Calculated properties

PBE+D3(BJ) predicts that a 2D form of MoSSe (No. 8) (layer number N = 1) (remark: doubtful) has an IP of 5.43 eV.
PET-OMAD-S (machine-learned potential) predicts that PdSeS (No. 14) (remark: without LO-TO splitting) has a highest optical phonon frequency at Γ of 426 1/cm.
GGA-PBEsol gives Ge2BiSbTe5 (No. 8) a smallest interatomic separation of 2.745 angstrom.
PW91 gives the (11-20) surface of hexagonal-diamond Ge (P63/mmc) (6.0 Å film, hydrogen-capped) an IP of 4.99 eV.